DFT results

| compound | symmetry | method | result |
|---|---|---|---|
| Ni<sub>3</sub>Lu<sub>2</sub>B<sub>6</sub> | Cmmm, #65 | PBEsol, quasi-harmonic to first order | mean linear thermal expansion at 300 K by PBEsol 7.7 10⁻⁶/K; mean linear thermal expansion from 300 to 1000 K by PBEsol 9.3 10⁻⁶/K; mean Grüneisen parameter at 300 K by PBEsol 1.52; thermal pressure coefficient at 300 K by PBEsol 4.67 MPa/K |
| WAlErO<sub>6</sub> | P312, #149 | PBEsol, quasi-harmonic to first order | mean linear thermal expansion at 300 K by PBEsol 4.8 10⁻⁶/K; mean linear thermal expansion from 300 to 1000 K by PBEsol 6.1 10⁻⁶/K; mean Grüneisen parameter at 300 K by PBEsol 0.89; thermal expansion along a at 300 K by PBEsol 4.3 10⁻⁶/K; thermal expansion along b at 300 K by PBEsol 4.3 10⁻⁶/K; thermal expansion along c at 300 K by PBEsol 5.7 10⁻⁶/K |
| CsCl-type TmCd | Pm-3m | PBEsol, quasi-harmonic to first order | mean linear thermal expansion at 300 K by PBEsol 11.7 10⁻⁶/K; mean linear thermal expansion from 300 to 1000 K by PBEsol 11.7 10⁻⁶/K; mean Grüneisen parameter at 300 K by PBEsol 1.36; thermal pressure coefficient at 300 K by PBEsol 2.38 MPa/K |
| Y4MgRh6Ge6 | Im-3m | PBEsol, quasi-harmonic to first order | mean linear thermal expansion at 300 K by PBEsol 10.3 10⁻⁶/K; mean linear thermal expansion from 300 to 1000 K by PBEsol 10.8 10⁻⁶/K; mean Grüneisen parameter at 300 K by PBEsol 1.67; thermal pressure coefficient at 300 K by PBEsol 3.73 MPa/K |